formula	space group	system	functional	remark	result
Ge(100)-(2×1), with one OH and one H on each dimer, and every OH on the same side of the row	-	etch step (*Ge)2(*GeH)Ge(OH) + H2O(g) → (*Ge)2Ge(OH)2 + *GeH2 (H2O breaking the Ge-Ge dimer bond), at the Ge that starts bonded to O at 1.80, Ge at 2.44, Ge at 2.45 and Ge at 2.51 Å, whose 2.51 Å bond breaks, 1.28 nm² cell	HSE06-D3(BJ)//r²SCAN+rVV10	r2SCAN+rVV10 missed its lab check on barriers	activation barrier (from the adsorbed state) 1.29 eV; transition-state energy (relative to the separated reactants) 0.67 eV; reverse barrier 0.75 eV
amorphous In-Zn-O with In:Zn = 2:1	-	O atom (bonded to 4 In; 3.19 Å from the defect) at an O vacancy with one H 3.1 Å away (charge -1; as H on metal; the missing O was bonded to 3 In; the metals nearest to the vacant site are In at 1.5 Å, In at 2.1 Å, In at 2.4 Å, Zn at 2.4 Å and In at 3.6 Å)	r²SCAN	not checked against measurements; a learned potential made the glass; it may ionize in a larger cell; metals trap two of the electrons, and in HSE06 such forms are almost never as stable as charge +1; includes a lasting rearrangement of the glass; without the cell's charged background, about 0.2 eV higher per unit of positive charge; with the core hole its sign may differ	initial-state O 1s binding-energy shift (relative to its element's mean in the defect-free film) 0.82 eV; initial-state O 1s binding-energy shift (relative to the same atom without the defect) 0.09 eV
hydroxylated monoclinic HfO2(-111), with 2.3 terminal OH and 2.3 bridging OH per nm²	-	band of the bend of OH bonded to two Hf (the higher in wavenumber of 2 such; 2 modes per cell) at the reacting site before the step O-H* + SiCl4 → O-SiCl3* + HCl, 1.3 nm² cell	r²SCAN+rVV10	not checked against measurements	infrared intensity (per cell, field normal to the surface) 2.0 km/mol
added fluorine atom in amorphous Ru70Ta30	-	in one cell, at the highest saddle of the easiest endless path, with nearby atoms Ru 2.06, Ta 2.07, Ru 2.17, Ta 2.61 Å away	r²SCAN	a learned potential made the glass	imaginary vibrational frequency of F in the fixed host (lowest of three modes) 171 cm⁻¹; vibrational frequency of F in the fixed host (middle of three modes) 410 cm⁻¹; vibrational frequency of F in the fixed host (highest of three modes) 449 cm⁻¹
elementary step (CH3)3CNH2* → CH3C(CH2)(CH3)NH2* + H* on Ir(111) precovered with 1.9 cyclopentadienyl groups per nm²	-	1.61 nm² cell	rev-vdW-DF2	this method missed its lab check on clean surfaces' barriers; the layer has a lower arrangement that the search missed	activation barrier from the adsorbed reactant 0.87 eV
h-boron nitride	P6_3/mmc, #194	Mg substitutional on B neighboring an O substitutional on N, at the measured lattice, charge +1, spin 1/2, about Cs symmetry, nucleus: B with 3 N at 1.44 to 1.45 Å, 3.76 Å from the atom with the most spin, mean of 2 alike	r²SCAN on HSE06 geometries	-	quadrupole coupling eQVzz/h of ¹¹B 3.75 MHz; net spin on the atom (in its Voronoi cell) 0.004 electrons
reaction Co(acac)2(g) + CH3OH(g) → Co(s) + 4 C2H4(g) + 2 CO2(g) + HCHO(g)	-	acac: acetylacetonate	rev-vdW-DF2	this method missed its lab check, putting depositions too far uphill	electronic reaction energy 3.17 eV; reaction free energy with each gas at 1 bar (200 °C) -0.95 eV; reaction free energy with each gas at 1 bar (300 °C) -1.71 eV; reaction free energy with each gas at 1 bar (400 °C) -2.47 eV
amorphous In-Ga-Zn oxide (In:Ga:Zn = 1:3:6)	-	Ga atom (bonded to 5 O; to 4 O without the defect; 2.57 Å from the defect) at interstitial H (charge -1; as a hydroxyl; nearest metals Zn at 2.3 Å, Zn at 2.5 Å, Ga at 2.6 Å, Ga at 2.6 Å and Zn at 2.7 Å)	r²SCAN	such values missed their lab check; a learned potential made the glass; it may ionize in a larger cell; metals trap two of the electrons, and in HSE06 such forms are almost never as stable as charge +1	quadrupole coupling C_Q of ⁷¹Ga -14.0 MHz; field-gradient asymmetry η 0.37
SiO2 on strained Si0.5Ge0.5(001) lattice-matched in plane to Si	-	Si atom (bonded to 2 O at 1.65 to 1.66 Å and 2 Si at 2.30 to 2.32 Å; 2.5 Å from the defect's centre; 0.8 Å into the Si0.5Ge0.5 from the interface) at interstitial H (charge -1; 3.3 Å into the Si0.5Ge0.5 from the interface) in a stack	HSE06 ΔSCF	atoms' shifts narrowly missed their lab check; one small model of the interface; the alloy is an ordered stand-in; the frozen core made Si's shifts 12% too large in test molecules	core-level Si 2p binding-energy shift (relative to the mean line inside the Si0.5Ge0.5 without the defect) 0.93 eV
Si(100)-p(2×2) (clean, buckled dimers)	-	band of the C-C stretch of CH bonded to two C and Hf (mixed with the rock of CH3 bonded to N; the lower in wavenumber of 2 such; one mode per cell) at the reacting site after the step HfCp(NMe2)3 → Hf(C5H5)(NMe2)2* + NMe2*, 1.2 nm² cell	r²SCAN+rVV10	not checked against measurements; the product may have lower forms	infrared intensity (per cell, field normal to the surface) 0.0 km/mol
bare GaSb(110)	-	etch step (*Br)(*SbH)GaBr2 → the surface without it + GaBr3(g) (GaBr3 leaving; once the site has reacted with 3 HBr), 1.58 nm² cell	RPBE//r²SCAN+rVV10	not checked against measurements; no saddle was found	activation barrier 0.34 eV
otherwise clean GaAs(111)A-2×2	-	reaction H2(g) + Cl* → H* + HCl(g) (exchange with a surface group; the molecule's H atom bonds to the surface group's Cl atom, and the rest of the molecule stays on the surface) at a surface Ga atom, a neighbouring As bears H, 1.66 nm² cell	transition-state theory on r²SCAN+rVV10	not checked against measurements; the products lie above the transition state	log10 of the rate of crossing the barrier in s⁻¹ (from the gas at 1 Torr, per free site, 400 °C) -1.3; log10 of the rate of crossing the barrier in s⁻¹ (from the gas at 1 Torr, per free site, 550 °C) 0.0; log10 of the rate of crossing the barrier in s⁻¹ (from the gas at 1 Torr, per free site, 700 °C) 0.9
tantalum(IV) carbide	Fm-3m, #225	freestanding [110]-oriented nanowire, 0.6 nm in diameter,, 8 atoms per repeat, as Ta4C4, 300 K, current along the wire	RPBE on rescaled r²SCAN geometries	not checked against measurements	ballistic conductance (Fermi level shifted by -0.2 eV) 1.58 G₀; ballistic conductance (Fermi level shifted by -0.1 eV) 0.931 G₀; ballistic conductance (Fermi level shifted by +0.1 eV) 1.75 G₀; ballistic conductance (Fermi level shifted by +0.2 eV) 3.28 G₀
O vacancy decorated with 2 H atoms in the interfacial region of SiO2 on the polar faces of GaN	-	2.5 Å into the amorphous SiO2 from interface 1, the Ga face, (0001), of GaN against SiO2	r²SCAN	one site in one model; the defect moves or rebonds away from this site; the passivant doesn't stay bonded at the defect; not checked against measurements	binding energy (positive if bound) relative to 2 free H atoms (Fermi level at the VBM of GaN) 7.28 eV
near-interfacial O_i defect in an a-HfO2/a-Al2O3 stack	-	5.5 Å into the amorphous Al2O3 from interface 1, bonded to 1 Al + 1 O at charge +1, bonded to 3 Al at charge -2, Fermi level at the VBM of amorphous HfO2, against O2 molecules	HISS	one site in one model; not converged with the cell's size; not checked against measurements	formation energy (charge -2) 5.87 eV
ordered In0.25Al0.75As	P-43m, #215	Ni substitutional on Al, an ordered alloy	r²SCAN with HSE06 band edges	this method missed its lab check	lowest stable charge -2 e
bare Ru(0001)	-	C atom (bonded to H and 2 C, and to 2 Ru of the surface; one of 2 alike) of intact adsorbed Pt(MeCp)Me3, coverage 0.99 per nm²	RPBE ΔSCF on r²SCAN+rVV10 geometries	not checked against measurements; partly dissociated, with a bond stretched by over 18%; at best metastable, as a reacted form is lower	core-level C 1s binding-energy shift (relative to C bonded to H, 2 C and Pt in gaseous Pt(MeCp)Me3, a mean over 2 such atoms, after adding the adsorbate-free surface's work function) -0.83 eV
atomic H adsorbed on Al-terminated θ-CuAl2(001) precovered with 10.9 H per nm²	-	1.83 nm² cell	RPBE//rev-vdW-DF2	the same calculation in rev-vdW-DF2 missed its lab check on clean surfaces	formation energy (against H2(g)) 0.27 eV
initially bare 4H-SiC(11-20), after adsorbing 1.9 Cl per nm²	-	reaction Cl(g) → Cl(surface), 1.07 nm² cell	rev-vdW-DF2//r²SCAN+rVV10	r2SCAN+rVV10 missed its lab check on metals	mean reaction energy (from zero up to this coverage) -3.58 eV
NO occupying one S site in an unsupported 1T-phase SnS2 monolayer	-	-	rev-vdW-DF2	not checked against measurements	formation energy when neutral (from N2 gas, O2 gas and α-S) 0.46 eV
dissociation of adsorbed CHC(O)CHCC into adsorbed CCCHC(C)O and H on Rh(100)	-	-	harmonic transition-state theory on optB88-vdW//rev-vdW-DF2	the same calculation in rev-vdW-DF2 missed its lab check on barriers	log10 of the forward rate constant in s⁻¹ (200 °C) 7.3; log10 of the forward rate constant in s⁻¹ (300 °C) 8.5; log10 of the forward rate constant in s⁻¹ (400 °C) 9.4; log10 of the backward rate constant in s⁻¹ (300 °C, per site at unit coverages) 6.9
O3 on NH2/H-terminated GaN(10-10), one NH2 per top Ga and one H per top N	-	coverage 1.01 per nm², intact	RPBE-D3//r²SCAN+rVV10	not checked against measurements; at best metastable, as a reacted form is lower in r2SCAN+rVV10	adsorption energy (negative if bound) -0.62 eV
hydroxylated wurtzite ZnO(0001) with a bridging OH density of 5.6 × 10¹⁴ cm⁻²	-	surface O atom (bonded to H and 2 Zn; accepting an H bond from O; 0.2 Å above the adsorbate-free surface's top heavy atom) beside the adsorbed product of the step O-H* + InEt3 → O-InEt2* + C2H6, coverage 0.92 per nm²	r²SCAN on r²SCAN+rVV10 geometries	the slab has an unscreened polarization field; the product may have lower forms	Bader charge of O (ground state) -1.28 e; Bader charge of O (with the core hole, counting its charge) -0.81 e
4H-SiC with a nitrided SiO2 dielectric on its polar faces	-	Si atom (bonded to 2 O at 1.64 Å, 1 C at 1.86 Å and 1 Si at 2.53 Å; 1.5 Å from the defect's centre; 1.0 Å into the amorphous SiO2 from the interface at the C face (000-1) of 4H-SiC) at an O vacancy (charge 0; 1.5 Å into the amorphous SiO2 from the interface at the C face (000-1) of 4H-SiC) in a stack	HSE06 ΔSCF	atoms' shifts narrowly missed their lab check; one small model of the interface; the frozen core made Si's shifts 12% too large in test molecules	core-level Si 2p binding-energy shift (relative to the same atom without the defect) -0.74 eV
perovskite-phase SrTiO3 with Sn occupying 7 of the Ti sites in 8 formula units	-	one quasi-random cell, stress-free, space group P-1, pseudocubic axes a ≤ b ≤ c	r²SCAN+rVV10	this method missed its lab check; omits the quantum motion that keeps real SrTiO3 non-polar	soft-mode frequency along a 152 cm-1; soft-mode frequency along b 107 cm-1; soft-mode share of the ionic permittivity along a 0.13; soft-mode share of the ionic permittivity along c 0.08
a shorted capacitor of wurtzite Zn0.67Mg0.33O (0001) between Al-ended RhAl(001) electrodes	-	8 cation planes thick, ordered alloy with zigzag chains of the rarer cation, CsCl-type RhAl strained to fit the film, single domain	PBEsol with a finer k-mesh on r²SCAN+rVV10 geometries	the same calculation in r2SCAN+rVV10 missed its lab check; the electrode is strained by up to 5.8%; an interface reacted; a band edge is near the Fermi level in r2SCAN+rVV10, so carriers may spill into the film; includes any change in the interface's bonding	change in the electron barrier on polarization switching (pointing away from the electrode minus toward it) -0.53 eV
titanium monosilicide	Pnma, #62	Ru diffusing interstitially, axes b < c < a	r²SCAN	not checked against measurements	migration barrier (along [010]) 1.24 eV; migration barrier (in all three dimensions) 1.63 eV; solution energy at the highest saddle (against bulk Ru) 4.66 eV
carbon	Fd-3m, #227	Be substitutional neighboring a Sn substitutional, charge -1, spin 1/2, about C3v symmetry, nucleus: C with 4 C at 1.52 to 1.54 Å, 3.51 Å from the atom with the most spin, mean of 3 alike	DD-PBE0 on HSE06 geometries	-	isotropic ¹³C hyperfine coupling a 35.3 MHz; axial ¹³C hyperfine coupling b (A∥ = a + 2b) 2.56 MHz; net spin on the atom (in its Voronoi cell) 0.024 electrons
amorphous Ga-Zn-O with Ga:Zn = 1:1	-	O atom (bonded to 1 Ga and 3 Zn; 2.83 Å from the defect) at an O vacancy holding two H (charge +2; as one H on metal and a hydroxyl; the missing O was bonded to 2 Ga and 1 Zn; nearest metals Ga at 1.5 Å, Zn at 2.4 Å, Ga at 2.5 Å, Zn at 3.1 Å and Zn at 3.3 Å)	r²SCAN	not checked against measurements; a learned potential made the glass; without the cell's charged background, about 0.2 eV higher per unit of positive charge; with the core hole its sign may differ	initial-state O 1s binding-energy shift (relative to its element's mean in the defect-free film) 0.56 eV; initial-state O 1s binding-energy shift (relative to the same atom without the defect) 0.17 eV
indium at the Σ13 (510)[001] symmetric tilt boundary of body-centered cubic Mo	-	one solute atom per 0.76 nm²	r²SCAN	only its sign was checked against measurements	Rice-Wang change in the work of separation per solute atom (negative if embrittling) (solute at its most stable site on either fracture surface) -1.55 eV; change in the work of separation per area (solute at its most stable site on either fracture surface) -0.33 J/m²
copper-doped CdTe (F-43m) with a dopant concentration of 9.0×10²⁰ atoms/cm³ (6.25% of the cadmium replaced)	-	periodic array of neutral dopants, at the undoped r2SCAN+rVV10 lattice, no spin-orbit coupling	TASK on r²SCAN geometries	not checked against measurements; the mass is rough, as the band is strongly mixed	band velocity relative to the undoped band's (corrected for the array's band folding, at the Fermi surface) 0.91
sixfold-coordinated site on the α-AlF3 (01-12) surface	-	reaction Al(py)* + 3 F* → Al vacancy + AlF3(py)(g) (py = pyridine) at a top Al atom (originally bonded to 6 F), 1.92 nm² cell	rev-vdW-DF2//r²SCAN+rVV10	not checked against measurements; a state may be metastable	desorption energy of the etch product 4.72 eV